Computed values

r2SCAN+rVV10 predicts that HCl on bare tetragonal rutile SnO2(110) (coverage 0.78 per nm², reacted: split into Cl (on Sn) and H (on O), 1 Cl-H bond opened) has a nonlocal dispersion component of E_ads of -0.19 eV.
r2SCAN+rVV10 gives SnH4 on unpassivated, bare Cu(111) (coverage 1.14 per nm², reacted: split into SnH2 (on Cu) and 2 × H (on Cu), 2 Sn-H bonds opened) a nonlocal dispersion component of E_ads of -0.34 eV.
r2SCAN+rVV10 gives F2 adsorbed on θ-TaN(0001) whose next N layer is fully replaced by NH (coverage 1.12 per nm², reacted: split into 2 × F (on Ta), 1 F-F bond opened) (remark: an idealized termination) a nonlocal dispersion component of E_ads of 0.10 eV.
r2SCAN+rVV10 gives B2H6 on unpassivated, bare Ta(110) (coverage 0.81 per nm², reacted: split into 2 × BH2 (on Ta) and 2 × H (on Ta), 4 B-H bonds opened) a nonlocal dispersion component of E_ads of -0.36 eV.
r2SCAN+rVV10 predicts that HI adsorbed on clean Ge(100)-(2×2), primitive cell, buckled dimers (coverage 0.78 per nm², reacted: split into I (on Ge) and H (on Ge), 1 I-H bond opened) has a nonlocal dispersion component of E_ads of -0.17 eV.
r2SCAN+rVV10 gives SOCl2 adsorbed on bare Ru(0001) (coverage 0.99 per nm², reacted: split into SO (on Ru) and 2 × Cl (on Ru), 2 S-Cl bonds opened) a nonlocal dispersion component of E_ads of -0.63 eV.
r2SCAN+rVV10 predicts that ClF3 on the clean Ti-terminated TiN(111) surface (coverage 1.08 per nm², reacted: split into Cl (on Ti) and 3 × F (on Ti), 3 Cl-F bonds opened) (remark: may include a change of the slab's magnetic state; the slab's magnetism is unchecked; the slab's magnetism is probably much exaggerated) has a nonlocal dispersion component of E_ads of -0.34 eV.